First-principles data

When B diffusion along the Σ5 (210)[001] symmetric tilt grain boundary in fcc Rh is calculated with RPBE (remark: the same calculation in r2SCAN missed its lab check), the [001] diffusion activation energy, migration plus any defect formation is 1.32 eV, the [12̄0] diffusion activation energy, migration plus any defect formation is 1.83 eV, the minimum activation energy over directions, referenced to bulk diffusion is -0.73 eV and the activation energy of the triple product sδD_gb minus that of bulk diffusion (easiest direction) is -1.76 eV.
We ran r²SCAN on B diffusion along the Σ19 (116)[1-10] symmetric tilt grain boundary in bcc W (remark: this method missed its lab check; may depend on the cell's width) and found that its [331̄] diffusion activation energy, migration plus any defect formation is 3.86 eV, its minimum activation energy over directions, referenced to bulk diffusion is -0.18 eV and its activation energy of the triple product sδD_gb minus that of bulk diffusion (easiest direction) is -4.31 eV.
When boundary diffusion of S in fcc Au along the Σ11 (113)[11̄0] symmetric tilt boundary is calculated with PBEsol (remark: the same calculation in r2SCAN missed its lab check), the [11̄0] diffusion activation energy, migration plus any defect formation is 0.84 eV, the [332̄] diffusion activation energy, migration plus any defect formation is 0.99 eV, the minimum activation energy over directions, referenced to bulk diffusion is -0.07 eV and the activation energy of the triple product sδD_gb minus that of bulk diffusion (easiest direction) is -0.40 eV.
We ran r²SCAN on F diffusion along the Σ17 (530)[001] symmetric tilt grain boundary in bcc Mo (remark: this method missed its lab check) and found that its [001] diffusion activation energy, migration plus any defect formation is 0.80 eV, its [35̄0] diffusion activation energy, migration plus any defect formation is 1.46 eV, its minimum activation energy over directions, referenced to bulk diffusion is 0.23 eV and its activation energy of the triple product sδD_gb minus that of bulk diffusion (easiest direction) is -2.14 eV.